First-principles data

MoReS3Se (Cm) by optPBE-vdW (remark: doubtful: it includes the strain energy of another functional's geometry) -> heat of formation -0.6 eV/atom
ordered PbS0.2Te0.8 (C2/m, monoclinic), sodium at the lead position (NaPb) (next to 6 Te), 1/15 substitution by revTPSS (remark: doubtful: it includes the strain energy of another functional's geometry) -> substitutional energy -0.4 eV
LaRb2CsF6 (C2/m, monoclinic) by r²SCAN -> electron effective mass 0.56 m_0
SnAu3In (Pmmn, orthorhombic), (001) slab, thickness t = 9.8 Å by GGA-PBEsol -> vacuum work function 4.4 eV